the short-circuited TaN(111)/Pca2_1-Hf0.5Zr0.5O2(001)/TaN(111) heterostructure with each electrode terminated by its Ta plane (8 cation planes thick, ordered alloy, rock-salt TaN strained to fit the film, abrupt single-domain model, polarization counted from cubic fluorite, polarized from bottom to top, with one O moved from the film's outermost layer into the electrode at the bottom interface, one per 79 Å², neutral cell) was studied in PBEsol with a finer k-mesh on r2SCAN+rVV10 geometries (remark: not checked against measurements; an electrode reconstructed; the defect is spread over several sites; an unfinished lab check has two electrodes in the wrong order), where its energy to move that O into the electrode equals 0.62 eV. a shorted metal-ferroelectric-metal structure of Pca2_1 Hf0.5Zr0.5O2(001) with W(110) as top and bottom electrodes (8 cation planes thick, ordered alloy, bcc W strained to fit the film, abrupt single-domain model, polarization counted from cubic fluorite, polarized from bottom to top, with one O moved from the film's outermost layer into the electrode at the bottom interface, one per 79 Å², neutral cell) was studied in PBEsol with a finer k-mesh on r2SCAN+rVV10 geometries (remark: not checked against measurements; the moved atom left the layer that it was put in; an unfinished lab check has two electrodes in the wrong order), where its energy to move that O into the electrode equals 3.35 eV. a shorted capacitor of polar (Pca21) Hf0.5Zr0.5O2 (001) between RhAl(110) electrodes (8 cation planes thick, ordered alloy, CsCl-type RhAl strained to fit the film, abrupt single-domain model, polarization counted from cubic fluorite, polarized from bottom to top, with one O moved from the film's outermost layer into the electrode at the bottom interface, one per 79 Å², neutral cell) was studied in PBEsol on r2SCAN+rVV10 geometries (remark: not checked against measurements; an electrode reconstructed; an unfinished lab check has two electrodes in the wrong order), where its energy to move that O into the electrode equals 1.28 eV. Within r2SCAN+rVV10, a (001)-oriented polar orthorhombic Hf0.5Zr0.5O2 film (space group Pca2_1) between two short-circuited RuAl(110) electrodes (8 cation planes thick, ordered alloy, CsCl-type RuAl strained to fit the film, abrupt single-domain model, polarization counted from cubic fluorite, polarized from bottom to top, with one O moved from the film's outermost layer into the electrode at the top interface, one per 79 Å², neutral cell) (remark: not checked against measurements; an unfinished lab check has two electrodes in the wrong order) is found to have an energy to move that O into the electrode of 2.33 eV. a polar orthorhombic Hf0.5Zr0.5O2(001) thin film (space group Pca2_1) with silicon-terminated WSi2(001) top and bottom electrodes shorted together (8 cation planes thick, ordered alloy, tetragonal WSi2 strained to fit the film, abrupt single-domain model, polarization counted from cubic fluorite, polarized from bottom to top, with one O moved from the film's outermost layer into the electrode at the top interface, one per 53 Å², neutral cell) was studied in r2SCAN+rVV10 (remark: not checked against measurements; an unfinished lab check has two electrodes in the wrong order), where its energy to move that O into the electrode equals 4.44 eV. Within PBEsol with a finer k-mesh on r2SCAN+rVV10 geometries, a shorted metal-ferroelectric-metal structure of Pca2_1 Hf0.5Zr0.5O2(001) with Pt(111) as top and bottom electrodes (8 cation planes thick, ordered alloy, fcc Pt strained to fit the film, abrupt single-domain model, polarization counted from cubic fluorite, polarized from bottom to top, with one O moved from the film's outermost layer into the electrode at the bottom interface, one per 53 Å², neutral cell) (remark: not checked against measurements; the electrode is strained by up to 5.7%; an electrode reconstructed; an unfinished lab check has two electrodes in the wrong order) is found to have an energy to move that O into the electrode of 3.12 eV.